First-principles data

With PBEsol, we obtain for Mg4AgCu(100) surface (I422) (13.0 Å film) a density of states N(E) averaged over approximately EF ± 0.2 eV of 0.446 states/eV per atom.

With HISS, we obtain for a slab model of the (100) surface of RuAl8 (about 13 Å thick ({110} on the underlying cubic axes), with Co for the outermost Al) a density of states N(E) averaged over approximately EF ± 0.2 eV of 0.337 states/eV per atom, an electron spin polarization in an energy window around EF of 6.76 % and a highest spin moment of any atom of 2.024 μB.

Calculations on the (110) surface of RuPt4Pd (P4/mmm) (7.7 Å film) with r2SCAN yield a density of states N(E) averaged over approximately EF ± 0.2 eV of 1.376 states/eV per atom.

Calculations on W7Cr6(10-11) surface (R-3m) (12.4 Å film) with r2SCAN yield a density of states N(E) averaged over approximately EF ± 0.2 eV of 0.938 states/eV per atom.

With HSE06, we obtain for MgNi4P2(11-20) surface (R-3m) (7.5 Å film) a density of states N(E) averaged over approximately EF ± 0.2 eV of 0.431 states/eV per atom.

With LDA, we obtain for ZrTa2Ir2Ga2 (R-3m) a density of states N(E) averaged over approximately EF ± 0.2 eV of 0.338 states/eV per atom.

Calculations on SrPt2Si(11-20) surface (P6222) (4.1 Å film) with r2SCAN yield a density of states N(E) averaged over approximately EF ± 0.2 eV of 0.335 states/eV per atom.

Calculations on a slab model of the (11-20) surface of RhPd (about 10 Å thick, with Li for the outermost Pd) with PBEsol yield a density of states N(E) averaged over approximately EF ± 0.2 eV of 1.567 states/eV per atom.

With HSEsol, we obtain for the (11-20) surface of Au3Zn (P-6m2) (8.7 Å film) (remark: doubtful) a density of states N(E) averaged over approximately EF ± 0.2 eV of 0.186 states/eV per atom.

With HSE06, we obtain for Y3Te2Se(110) surface (I4/mmm) (8.9 Å film) a density of states N(E) averaged over approximately EF ± 0.2 eV of 0.453 states/eV per atom.

Calculations on Nb3SiN(110) surface (Cmcm) (6.3 Å film) with HSE06 yield a density of states N(E) averaged over approximately EF ± 0.2 eV of 0.405 states/eV per atom.

With r²SCAN+SOC, we obtain for LaScPd2Ga2(10-10) surface (P-3m1) (3.8 Å film) (remark: doubtful) a density of states N(E) averaged over approximately EF ± 0.2 eV of 1.173 states/eV per atom.

With HSE06, we obtain for Hf4MoPd (P4/mmm) a density of states N(E) averaged over approximately EF ± 0.2 eV of 1.040 states/eV per atom.

Calculations on the (001) surface of BaPdIn (P213) (10.7 Å film) with PBEsol yield a density of states N(E) averaged over approximately EF ± 0.2 eV of 0.667 states/eV per atom.

With vdW-DF-cx, we obtain for Ta2NbW2Mo4 (C2/m) a density of states N(E) averaged over approximately EF ± 0.2 eV of 0.446 states/eV per atom.

With r2SCAN, we obtain for MgFe4Sn6(100) surface (I-42m) (9.8 Å film) a density of states N(E) averaged over approximately EF ± 0.2 eV of 0.442 states/eV per atom and a highest spin moment of any atom of 2.891 μB.

With r2SCAN, we obtain for a (001) film of Ni4ZnO5 (about 7 Å thick ({110} on the underlying cubic axes)) (remark: not the ground state) a density of states N(E) averaged over approximately EF ± 0.2 eV of 0.362 states/eV per atom, an electron spin polarization in an energy window around EF of -31.78 % and a highest spin moment of any atom of 1.557 μB.

Calculations on the (100) surface of TaB2 (I41/amd) (9.5 Å film) with AM05 yield a density of states N(E) averaged over approximately EF ± 0.2 eV of 0.236 states/eV per atom.

Calculations on LaPdGe2Si(100) surface (I4mm) (8.9 Å film) with PBEsol yield a density of states N(E) averaged over approximately EF ± 0.2 eV of 0.358 states/eV per atom.

With HSE06, we obtain for full-Heusler MnCu2In(110) surface (8.6 Å film) a density of states N(E) averaged over approximately EF ± 0.2 eV of 0.321 states/eV per atom and a highest spin moment of any atom of 4.528 μB.

Calculations on MnRh5In4(101) surface (P4/mmm) (9.3 Å film) with HSE06 yield a density of states N(E) averaged over approximately EF ± 0.2 eV of 0.247 states/eV per atom, an electron spin polarization in an energy window around EF of 3.01 % and a highest spin moment of any atom of 4.313 μB.

With HSE06, we obtain for the (110) surface of W3GeSi5 (I4mm) (6.8 Å film) a density of states N(E) averaged over approximately EF ± 0.2 eV of 0.495 states/eV per atom.

With WC, we obtain for SrMgAg2In2(10-10) surface (P-3m1) (12.3 Å film) a density of states N(E) averaged over approximately EF ± 0.2 eV of 0.544 states/eV per atom.

With r2SCAN, we obtain for CrCo2(010) surface (Cmcm) (6.4 Å film) (remark: doubtful) a density of states N(E) averaged over approximately EF ± 0.2 eV of 1.122 states/eV per atom, an electron spin polarization in an energy window around EF of -26.30 % and a highest spin moment of any atom of 1.910 μB.